tetragonal FeIrSc4 (space group P4/mmm, no. 123)
functional: PET-OMat-S (machine-learned potential)
remark: without LO-TO splitting
highest optical phonon frequency at Γ: 282 cm^-1

rhombohedral In2MnO6Sn (space group R3, no. 146), (10-10) plane strained biaxially by +3%, remaining dimensions unchanged
functional: HSE
calculated VBM–CBM gap: 1.39 eV

LaAlS3 (space group R-3c)
functional: HSE
remark: doubtful: the cell's symmetry or starting geometry may have kept it from a lower structure
minimum distance from S to its nearest neighbors: 2.398 Å
longest S bond length in the first coordination shell: 2.398 Å

LaCrCl2F4 (space group I4/mmm), spins alternating (101) planes
functional: HSE
remark: doubtful: it includes the strain energy of another functional's geometry
energy relative to the FM-initialized state: -0.43 meV per Cr atom

tetragonal Cr3NNi (space group P-4m2, no. 115)
functional: PBEsol+DMFT
calculated VBM–CBM gap: 0.00 eV

rhombohedral CdMg3S3Te (space group R3m, no. 160)
functional: HSE
calculated Eg^dir: 2.577 eV

Hg4Se3Te (space group R3m), +2% biaxial strain in the (0001) plane, other dimensions held
functional: r²SCAN
strain energy: 7.779 meV per atom
mean biaxial stress (tension positive): 1.947 GPa

trigonal AlF6Rb2 (space group P-3m1, no. 164), under an applied pressure of 15 GPa
functional: BEEF-vdW
mean atomic volume: 12.8 A^3/atom